r²SCAN+rVV10 gives CoCp2 adsorbed on amorphous SiO2 with 4.1 OH per nm² (coverage 0.69 per nm², intact) (remark: one small patch, and a learned potential made the glass; the surface is metastable, as it has a lower form) a net Bader charge on the adsorbate of 0.07 e, a vacuum level shift on adsorption of -0.11 eV and a magnitude of the adsorbate's Hirshfeld spin moment of 0.98 μB.
r²SCAN+rVV10 gives the etch step (*Si)(*SiF)2SiF + HF(g) → (*SiF)2SiF2 + *SiH (HF breaking the Si-Si back bond) on F-covered Si(110) with one adatom bound to each topmost Si (1.25 nm² surface cell) a zero-point correction to the activation barrier (from the adsorbed state) of -0.04 eV, a zero-point correction to the transition-state energy (relative to the separated reactants) of 0.01 eV, a zero-point correction to the adsorption energy before reaction of 0.05 eV and a zero-point correction to the reaction energy (from the separated reactants to the product) of 0.02 eV.
DFT-r2SCAN predicts that Pt diffusing by the vacancy mechanism in TiC [Fm-3m] (on the C sublattice, in a pair with one C vacancy) (remark: not checked against measurements) has a solute-vacancy binding energy (positive if they attract) of 0.23 eV.
harmonic transition-state theory on RPBE//rev-vdW-DF2 gives the reaction Ir(CH2CHCHCH2)(Cp)* + O* → Ir(cyclo[CCHCHCHCH])(CH2CHCHCH2)* + OH* on Ir(211) (remark: the barrier may be far too high, as the path may not begin at the reactant's lowest pose) a log10 of the forward rate constant in s⁻¹ (200 °C, per site at unit coverages) of 2.3, a log10 of the forward rate constant in s⁻¹ (300 °C, per site at unit coverages) of 4.2, a log10 of the forward rate constant in s⁻¹ (400 °C, per site at unit coverages) of 5.5 and a log10 of the backward rate constant in s⁻¹ (300 °C, per site at unit coverages) of -11.4.